First-principles data

We ran HSE06 hybrid DFT on Bi3SbSe6 (P21/m) and found that its calculated direct band gap is 1.22 eV.

We ran r2SCAN+rVV10 on CsPrF4 (Pnma) and found that its ρ_calc is 5.59 g/cc and its formation energy with respect to competing phases is -19 meV/atom.

When the V_Co⁰ defect in TiMn2Co4Sb3 (P42/nmc) is calculated with r2SCAN meta-GGA, the M_tot(with vacancy) − M_tot(pristine) is -0.21 μ_B.

We ran PBE0 on Ca18Mg5PtO24 (P-1) and found that its calculated electronic band gap is 4.05 eV.